Calculated properties

PBE0-D3(BJ)//ωB97X-D3(BJ) gives the gas-phase conversion of Ga(CH3)3 to Ga(CH3)2(PH2) via protonolysis by PH3 with release of CH4 an enthalpy of reaction at 298 K of -66.4 kJ/mol.
ωB97M-V//ωB97X-D3(BJ) gives the gas-phase reaction Al(CH3CH(CH3)O)(CH3)2 + SiCl(OSiH3)3 → Al(CH3CH(CH3)O)(CH3)Cl + Si(CH3)(OSiH3)3 (second reactant: a molecular model of a chloride; surface modeled: silica) (remark: not checked against measurements; the pair has a much lower bound form, so the molecule may stay on the site instead) an enthalpy of reaction at 298 K of -76.0 kJ/mol, a Gibbs free energy of reaction at 100 °C and 1 bar of -62.6 kJ/mol, a Gibbs free energy of reaction at 200 °C and 1 bar of -60.1 kJ/mol, a Gibbs free energy of reaction at 300 °C and 1 bar of -57.7 kJ/mol and a Gibbs free energy of reaction at 400 °C and 1 bar of -55.5 kJ/mol.
r²SCAN-D4//ωB97X-D3(BJ) predicts that the gas-phase formation of Ti(C2H5)2Cl2 and Zn(C2H5)Cl from Ti(C2H5)Cl3 and Zn(C2H5)2 via ligand exchange (remark: not checked against measurements) has an enthalpy of reaction at 298 K of 13.8 kJ/mol.
r²SCAN-D4//ωB97X-D3(BJ) gives the gas-phase protolysis Ru(OH)Cl3 + H2O → Ru(OH)2Cl2 + HCl (remark: the same calculation in ωB97M-V missed its lab check on transition metals' reaction enthalpies) an enthalpy of reaction at 298 K of 14.2 kJ/mol.
r²SCAN-D4//ωB97X-D3(BJ) gives the abstraction reaction Nb(CH3)3Cl2 + OH → Nb(CH2)(CH3)2Cl2 + H2O in the gas phase (remark: the same calculation in ωB97M-V missed its lab check on transition metals' reaction enthalpies; a species has a lower, rearranged form) an enthalpy of reaction at 298 K of -92.6 kJ/mol.
r²SCAN-D4//ωB97X-D3(BJ) gives the bimolecular gas-phase insertion step SiCl2 + Sn(CH3)4 → Sn(SiCl2CH3)(CH3)3 an enthalpy of reaction at 298 K of -208.0 kJ/mol.
ωB97M-V//ωB97X-D3(BJ) gives the gas-phase conversion of MoCl5 to Mo(CH3CH2O)Cl4 via protonolysis by CH3CH2OH with release of HCl (remark: this method missed its lab check on transition metals' reaction enthalpies) an enthalpy of reaction at 298 K of -57.2 kJ/mol, a Gibbs free energy of reaction at 100 °C and 1 bar of -48.9 kJ/mol, a Gibbs free energy of reaction at 200 °C and 1 bar of -46.1 kJ/mol, a Gibbs free energy of reaction at 300 °C and 1 bar of -43.4 kJ/mol and a Gibbs free energy of reaction at 400 °C and 1 bar of -40.7 kJ/mol.
PW6B95-D3(BJ)//ωB97X-D3(BJ) predicts that the gas-phase formation of SnH2(CH3)2 and SiH3CH3 from SnH(CH3)3 and SiH4 via ligand exchange (remark: not checked against measurements) has an enthalpy of reaction at 298 K of -17.2 kJ/mol.
ωB97M-V//ωB97X-D3(BJ) gives the gas-phase protolysis SiHCl2I + HI → SiCl2I2 + H2 an enthalpy of reaction at 298 K of -55.5 kJ/mol, a Gibbs free energy of reaction at 100 °C and 1 bar of -42.1 kJ/mol, a Gibbs free energy of reaction at 200 °C and 1 bar of -38.6 kJ/mol, a Gibbs free energy of reaction at 300 °C and 1 bar of -35.2 kJ/mol and a Gibbs free energy of reaction at 400 °C and 1 bar of -31.9 kJ/mol.
PBE0-D3(BJ)//ωB97X-D3(BJ) gives the gas-phase protolysis Al(C2H5)2I + HI → Al(C2H5)I2 + C2H6 an enthalpy of reaction at 298 K of -155.5 kJ/mol.
PBE0-D3(BJ)//ωB97X-D3(BJ) predicts that the gas-phase formation of Sn(C2H5)2Cl2 and Zn(C2H5)Cl from Sn(C2H5)Cl3 and Zn(C2H5)2 via ligand exchange (remark: not checked against measurements) has an enthalpy of reaction at 298 K of -80.5 kJ/mol.
PBE0-D3(BJ)//ωB97X-D3(BJ) predicts that the gas-phase formation of WH2(O)Cl2 and BH2Cl from WH(O)Cl3 and BH3 via ligand exchange (remark: not checked against measurements) has an enthalpy of reaction at 298 K of -29.5 kJ/mol.
ωB97M-V//ωB97X-D3(BJ) gives the gas-phase reaction of Ti(CH3CH(CH3)O)4 with HCOOH to form Ti(CH3CH(CH3)O)3(HCOO) and CH3CH(CH3)OH (remark: this method missed its lab check on transition metals' reaction enthalpies) an enthalpy of reaction at 298 K of -6.8 kJ/mol, a Gibbs free energy of reaction at 100 °C and 1 bar of -13.9 kJ/mol, a Gibbs free energy of reaction at 200 °C and 1 bar of -16.4 kJ/mol, a Gibbs free energy of reaction at 300 °C and 1 bar of -19.1 kJ/mol and a Gibbs free energy of reaction at 400 °C and 1 bar of -21.9 kJ/mol.
PBE0-D3(BJ)//ωB97X-D3(BJ) predicts that the gas-phase silylation Hf(N(CH3)2)4 + Si2H6 → Hf(N(CH3)2)3(SiH3) + SiH3N(CH3)2 (remark: not checked against measurements) has an enthalpy of reaction at 298 K of 35.7 kJ/mol.
CCSD(T)//ωB97X-D3(BJ) predicts that the gas-phase formation of GeH3Cl and BH2Cl from GeH2Cl2 and BH3 via ligand exchange (remark: not checked against measurements) has an enthalpy of reaction at 298 K of -30.1 kJ/mol.
PBE0-D3(BJ)//ωB97X-D3(BJ) gives the gas-phase protolysis Ir(MeCp)(cod) + N2H4 → Ir(NH2NH)(cod) + MeCpH (MeCpH: 1-methylcyclopentadiene, cod: 1,5-cyclooctadiene) (remark: the same calculation in ωB97M-V missed its lab check on transition metals' reaction enthalpies) an enthalpy of reaction at 298 K of 144.8 kJ/mol.
ωB97M-V//ωB97X-D3(BJ) gives the gas-phase conversion of HfCl4 to Hf(CH3S)Cl3 via protonolysis by CH3SH with release of HCl (remark: this method missed its lab check on transition metals' reaction enthalpies) an enthalpy of reaction at 298 K of 65.7 kJ/mol, a Gibbs free energy of reaction at 100 °C and 1 bar of 68.0 kJ/mol, a Gibbs free energy of reaction at 200 °C and 1 bar of 68.9 kJ/mol, a Gibbs free energy of reaction at 300 °C and 1 bar of 69.6 kJ/mol and a Gibbs free energy of reaction at 400 °C and 1 bar of 70.4 kJ/mol.
PW6B95-D3(BJ)//ωB97X-D3(BJ) predicts that the abstraction Rh(EtCp)(CO)2(g) + CH3(g) → Rh(cyclo[C(CH2CH2)CHCHCHCH])(CO)2(g) + CH4(g) (remark: the same calculation in ωB97M-V missed its lab check on transition metals' reaction enthalpies) has an enthalpy of reaction at 298 K of -18.6 kJ/mol.
ωB97M-V//ωB97X-D3(BJ) predicts that the gas-phase protolysis Pt(CH3)2(NH2)Cp + NH3 → Pt(CH3)(NH2)2Cp + CH4 (remark: this method missed its lab check on transition metals' reaction enthalpies) has an enthalpy of reaction at 298 K of 31.5 kJ/mol, a Gibbs free energy of reaction at 100 °C and 1 bar of 37.6 kJ/mol, a Gibbs free energy of reaction at 200 °C and 1 bar of 38.9 kJ/mol, a Gibbs free energy of reaction at 300 °C and 1 bar of 40.3 kJ/mol and a Gibbs free energy of reaction at 400 °C and 1 bar of 41.6 kJ/mol.
PW6B95-D3(BJ)//ωB97X-D3(BJ) gives RuOF4 + Si2Cl6 → RuO(SiCl3)F3 + SiCl3F (silylation, gas phase) (remark: not checked against measurements; a species has a lower, rearranged form) an enthalpy of reaction at 298 K of -232.8 kJ/mol.
PBE0-D3(BJ)//ωB97X-D3(BJ) gives the gas-phase ligand exchange Rh(hfac)(CO)2 + SiH2Cl2 → RhCl(CO)2 + SiH2ClOC(CF3)(CHC(CF3)(O)) (hfac: hexafluoroacetylacetonate) (remark: not checked against measurements) an enthalpy of reaction at 298 K of 111.2 kJ/mol.
ωB97M-V//ωB97X-D3(BJ) predicts that the gas-phase formation of RuH2(O)F2 and AlH2F from RuH(O)F3 and AlH3 via ligand exchange (remark: not checked against measurements; a species has a lower, rearranged form) has an enthalpy of reaction at 298 K of -231.9 kJ/mol, a Gibbs free energy of reaction at 100 °C and 1 bar of -238.3 kJ/mol, a Gibbs free energy of reaction at 200 °C and 1 bar of -240.0 kJ/mol, a Gibbs free energy of reaction at 300 °C and 1 bar of -241.7 kJ/mol and a Gibbs free energy of reaction at 400 °C and 1 bar of -243.4 kJ/mol.
ωB97M-V//ωB97X-D3(BJ) gives the gas-phase insertion MoCp2Cl2 + SiF2 → Mo(SiClF2)Cp2Cl (remark: this method missed its lab check on transition metals' reaction enthalpies) an enthalpy of reaction at 298 K of -247.8 kJ/mol, a Gibbs free energy of reaction at 100 °C and 1 bar of -173.1 kJ/mol, a Gibbs free energy of reaction at 200 °C and 1 bar of -152.6 kJ/mol, a Gibbs free energy of reaction at 300 °C and 1 bar of -132.3 kJ/mol and a Gibbs free energy of reaction at 400 °C and 1 bar of -112.1 kJ/mol.
PW6B95-D3(BJ)//ωB97X-D3(BJ) predicts that the gas-phase formation of AlH2F and SiH3F from AlHF2 and SiH4 via ligand exchange (remark: not checked against measurements) has an enthalpy of reaction at 298 K of 61.4 kJ/mol.